Crystal	Space group	Case	Functional	Remark	Lattice thermal conductivity at 200 K [W/(m K)]	Lattice thermal conductivity at 400 K [W/(m K)]	Lattice thermal conductivity at 600 K [W/(m K)]
wurtzite beryllium monoxide	-	interstitial N atom (N_i), charge -1, no free-carrier scattering, 1e20 defects/cm³, averaged over directions	PBEsol (partly with r2SCAN force constants) + T-matrix and Boltzmann transport	the same calculation in r2SCAN missed its lab check on dopants that give free carriers; the defect's scattering is probably a little low	230	133	96.1
zinc blende boron monophosphide	-	interstitial Ti atom (Ti_i), charge +1, 3 unpaired electrons, no free-carrier scattering, 1e20 defects/cm³	r2SCAN + T-matrix and Boltzmann transport	this method missed its lab check on dopants that give free carriers; leaves out scattering by the defect's spin or reorientation	296	140	101
bixbyite indium sesquioxide	-	In-site Co (CoIn), S6-symmetric In site, charge +1, 1 unpaired electron, no free-carrier scattering, 1e20 defects/cm³	HSE06 (partly with r2SCAN force constants) + T-matrix and Boltzmann transport	the same calculation in r2SCAN missed its lab check on dopants that give free carriers; the defect's scattering is probably a little low; leaves out scattering by the defect's spin or reorientation; the change in the bonds probably reaches beyond the atoms calculated	19.9	8.84	6.00
wurtzite AlN	P63mc	Ce on Al's site, neutral, 1 unpaired electron, 1e20 defects/cm³, averaged over directions	HSE06 (partly with r2SCAN force constants) + T-matrix and Boltzmann transport	the same calculation in r2SCAN missed its lab check; leaves out scattering by the defect's spin or reorientation	136	90.1	67.6
InAs (indium monoarsenide)	-	In-site Co (CoIn), charge -1, 3 unpaired electrons, no free-carrier scattering, 1e20 defects/cm³	PBEsol (partly with r2SCAN force constants) + T-matrix and Boltzmann transport	the same calculation in r2SCAN missed its lab check on dopants that give free carriers; the defect's scattering is probably a little low; leaves out scattering by the defect's spin or reorientation; the host's gap nearly or wholly closes in this functional	23.5	11.4	7.22
cubic boron monoarsenide	F-43m	As-site S (SAs), neutral, 1 unpaired electron, 1e20 defects/cm³	r2SCAN + T-matrix and Boltzmann transport	this method missed its lab check; leaves out scattering by the defect's spin or reorientation	227	144	116
Si (elemental silicon)	-	substitutional Mn atom (MnSi), charge +1, 2 unpaired electrons, no free-carrier scattering, 1e20 defects/cm³	r2SCAN + T-matrix and Boltzmann transport	this method missed its lab check on dopants that give free carriers; leaves out scattering by the defect's spin or reorientation	111	60.0	42.5
β-trisilicon tetranitride	-	interstitial Au atom (Au_i), charge +1, no free-carrier scattering, 1e20 defects/cm³, averaged over directions	r2SCAN + T-matrix and Boltzmann transport	this method missed its lab check on dopants that give free carriers; the defect's scattering is probably a little low; this method makes the pure crystal's conductivity far too high	163	88.6	59.1
ZnSe (zinc monoselenide)	-	zinc vacancies, charge -2, no free-carrier scattering, 1e20 defects/cm³	PBEsol (partly with r2SCAN force constants) + T-matrix and Boltzmann transport	the same calculation in r2SCAN missed its lab check on dopants that give free carriers; the defect's scattering is probably a little low; a lower structure may have been missed; this charge state may not be the stable one	15.1	8.56	5.85
corundum-type gallia	-	O-site S (SO), neutral, 1e20 defects/cm³, averaged over directions	HSE06 (partly with r2SCAN force constants) + T-matrix and Boltzmann transport	the same calculation in r2SCAN missed its lab check	20.8	9.77	6.58
monoclinic zirconium oxide	-	Zr-site Ge (GeZr), neutral, 1e20 defects/cm³, averaged over directions	r2SCAN + T-matrix and Boltzmann transport	this method missed its lab check; the host's anharmonic force constants fit less well than usual	14.1	7.28	5.15
wurtzite InN	P63mc	Ti on In's site, charge +1, no free-carrier scattering, 1e20 defects/cm³, averaged over directions	r2SCAN + T-matrix and Boltzmann transport	this method missed its lab check on dopants that give free carriers; the defect's scattering is probably a little low	102	51.2	34.5
GaAs (gallium monoarsenide)	-	interstitial P atom (P_i), charge -1, no free-carrier scattering, 1e20 defects/cm³	r2SCAN + T-matrix and Boltzmann transport	this method missed its lab check on dopants that give free carriers; the defect's scattering is probably a little low	24.5	15.2	11.1
4H-carborundum	-	interstitial As atom (As_i), 4H polytype, charge +5, no free-carrier scattering, 1e20 defects/cm³, averaged over directions	PBEsol (partly with r2SCAN force constants) + T-matrix and Boltzmann transport	the same calculation in r2SCAN missed its lab check on dopants that give free carriers; the defect's scattering is probably a little low; from a small supercell, whose images affect the defect strongly	261	115	80.0
cassiterite (tin(IV) oxide)	-	Sn-site Ga (GaSn), charge +1, no free-carrier scattering, 1e20 defects/cm³, averaged over directions	r2SCAN + T-matrix and Boltzmann transport	this method missed its lab check on dopants that give free carriers; the defect's scattering is probably a little low	44.8	24.2	16.8
ZnTe (zinc telluride)	-	Te-site C (CTe), charge -2, no free-carrier scattering, 1e20 defects/cm³	HSE06 (partly with r2SCAN force constants) + T-matrix and Boltzmann transport	the same calculation in r2SCAN missed its lab check on dopants that give free carriers; the defect's scattering is probably a little low	16.1	8.97	5.98